LaY3In2 (Pmc21) by r2SCAN → magnetisation 0.12 T, spin polarisation at Fermi level 50 %
CsK₂PuF₆ (R3) by r2SCAN+U → magnetisation 0.26 T
BaCoPuO₆ (P-31c) by r2SCAN+U → magnetisation 0.086 T
Li₂Fe₃PtO₈ (R-3m) by r2SCAN+U → magnetisation 1.09 T, spin polarisation at Fermi level 100 %
TaV₂O₆ (Amm2) by r2SCAN+U → magnetisation 0.36 T
Co4Ni15Zn (P4/mmm) by r2SCAN → magnetisation 0.98 T, spin polarisation at Fermi level -67 %
RbAmS₂ (R-3m) by r2SCAN+rVV10 → magnetisation 0.62 T, spin polarisation at Fermi level 100 %
Zr₄Fe₅Al (P4/mmm) by r2SCAN → magnetisation 0.19 T, spin polarisation at Fermi level -16 %
Na₃PuO₄(OH)₂ (Fdd2) by r2SCAN → magnetisation 0.078 T
Ti₄TaCo (Cmmm) by r2SCAN → magnetisation 0.15 T, spin polarisation at Fermi level -3 %
Co₃Ga₄ (C2/m) by r2SCAN → magnetisation 0.38 T, spin polarisation at Fermi level 2 %
MnFe5 (Cm) by r2SCAN → magnetisation 2.73 T, spin polarisation at Fermi level -58 %
Rb6AmO6 (R-3) by r2SCAN → magnetisation 0.13 T
Hf4NiCuAs2 (Pm) by r2SCAN → magnetisation 0.023 T, spin polarisation at Fermi level 2 %
Mn₃Ni₇Ge₂ (I4/mmm) by r2SCAN → magnetisation 1.27 T, spin polarisation at Fermi level -14 %
NaV₅Br₁₂ (P1) by r2SCAN+U+rVV10 → magnetisation 0.20 T